Calculations on the (100) surface of NbRuP [Pnma] (ending in Nb over Ru) with r²SCAN yield a work function of 3.43 eV.
Calculations on the (100) facet of Ni5Ge [#12] (2 Ni termination above 2 Ni) with r²SCAN yield a work function of 4.44 eV.